Computed values

Crystal & Symmetry & Case & Functional & Result \\
\hline
hexagonal B6 Mo1 V2 & #191 & - & PET-OMAD-S (machine-learned potential) & E_form -0.6 eV per atom \\
ScInS2 & P63/mmc & -4.5% biaxial strain in the (0001) plane & N12 & cell volume per atom 20 Å³/atom \\
orthorhombic Mn1 O3 Sr2 & #71 & - & HSE06 hybrid DFT & D(E) averaged from about 0.2 eV below to about 0.2 eV above E_F 0.079 states/eV per atom; spin polarization near the Fermi level -4.50 %; maximum atom-resolved spin moment 3.466 Bohr magnetons \\
trigonal Ge1 Si4 Sn1 & #156 & +1.6% uniaxial strain along [0001] & GFN1-xTB (tight binding) & min. optical phonon freq. at Γ (imag. as negative) 29.63 cm⁻¹ \\
cubic Ga1 O1 Sr3 & #221 & - & optB88-vdW & E_form -1.4 eV per atom \\
orthorhombic ordered InGaGeTe1.5Se1.5 & #38 & - & DFT-LDA & D(E) averaged from about 0.4 eV below to about 0.4 eV above E_F 0.330 states/eV per atom \\
cubic Ni1 P1 Rh1 & #216 & - & LAK & E_form -0.6 eV per atom \\
bromellite (BeO) & - & +1.5% biaxial strain in the (11-20) plane & DFT-LDA & elastic strain energy 4.630 meV/atom; half-trace of the in-plane stress tensor (compression negative) 7.506 GPa \\